Calculated properties

Crystal; System; Functional; Remark; Intensity-weighted band center in the harmonic approximation [1/cm]; Vibrational wavenumber in the harmonic approximation with hydrogen exchanged for deuterium [1/cm]
alpha-cristobalite SiO2 (101) surface carrying 4.9 × 10¹⁴ single silanols/cm²; "band of the Si-O stretch of OH bonded to Si (mixed with the motion of the slab's own bonds; 4 modes per cell) at the reacting site after the step O-HfCl3* + glycol → O-HfCl2(OCH2CH2OH)* + HCl (earlier: HfCl4 binds at O-H and loses Cl as HCl), 1.6 nm² cell"; r2SCAN+rVV10; "such values missed their lab check in r2SCAN+rVV10; the product may have lower forms"; 969; 952